We ran r2SCAN with HSE06 band edges on Cl substituting for O in fergusonite LuNbO4 (site 8f at 0.17 0.29 0.66) (remark: further charges may be stable) and found that its no. of unpaired e⁻ (charge +1) is 0.00, its no. of unpaired e⁻ (charge 0) is 1 and its no. of unpaired e⁻ (charge -1) is 0.00.